{"compound": "Ge4SeS3", "space_group": "P-1", "system": "Nb substituting for Ge, chemically ordered alloy, 2i site, 3 S neighbors, mean bond length 2.44 Å", "method": "r2SCAN+rVV10", "remark": "the spin is unsure", "Nb site-projected magnetic moment inside the PAW augmentation sphere, defect charge +1 [μ_B]": 1.36, "Nb site-projected magnetic moment inside the PAW augmentation sphere, defect charge 0 [μ_B]": 1.73, "Nb site-projected magnetic moment inside the PAW augmentation sphere, defect charge -1 [μ_B]": 1.33, "Nb site-projected magnetic moment inside the PAW augmentation sphere, defect charge -2 [μ_B]": 0.74}
{"compound": "Al7GaN8", "space_group": "Cm", "system": "Nb substituting for Ga, atomically ordered alloy", "method": "r2SCAN", "remark": "the spin is unsure", "Nb site-projected magnetic moment inside the PAW augmentation sphere, defect charge -1 [μ_B]": 1.62}